First-principles data

DFT (r2SCAN) run on B-doped wurtzite Al0.75Sc0.25N with B on 4.17% of cation sites, no applied stress, one SQS realization with cell contents Al34Sc12B2N48 finished: ε⊥(0) relative to c at fixed strain = 9.56, ε∥(0) for E ∥ c at fixed strain = 12.78
a mean-field microkinetic model on r²SCAN+rVV10//rev-vdW-DF2 (worse than guessing on published processes) run on thermal ALD cycle RhF6 → purge → Al(C2H5)3 → purge for RhAl on the Al/Rh-terminated (110) surface of RhAl, doses: 10 Pa for 2 s then 100 Pa for 10 s, with 5 s purges (remark: this model missed its lab check; saturation is unsure, as dense layers rebuild the surface; no growth of RhAl, with solid C favoured; that may be false, as this functional puts deposition too far uphill; the co-reactant alone keeps depositing its own metal) finished: net Al GPC at 300 °C = 0.00 atoms/nm², net Rh GPC at 300 °C = 0.00 atoms/nm², net Al GPC at 400 °C = 0.00 atoms/nm², net Rh GPC at 400 °C = 0.00 atoms/nm²
harmonic transition-state theory on rev-vdW-DF2 run on H2* ⟶ 2 H* on Al3Ta(110) with Al termination (remark: this method missed its lab check on barriers) finished: log₁₀ of the forward rate constant kf (s⁻¹) at 200 °C = 0.3, log₁₀ of the forward rate constant kf (s⁻¹) at 300 °C = 1.9, log₁₀ of the forward rate constant kf (s⁻¹) at 400 °C = 3.0, 300 °C reverse rate constant per site at unit coverages, log10(k/s⁻¹) = 6.3, log10 γ at 300 °C, γ = reaction probability per gas-surface collision = -9.6
PBE0-D3(BJ) run on gas-phase reaction Sr(NEt2)2 → Sr(NEt2) + NEt2 finished: Sr-N bond distance to the departing ligand in the reactant complex = 2.316 Å, total Wiberg-Mayer bond index to the leaving ligand = 0.35, relaxed force constant of the breaking bond = 143 N/m, Q_Bader(L), L = leaving ligand, reactant geometry = -0.78 e, electronic dissociation energy to unrelaxed fragments = 259 kJ mol⁻¹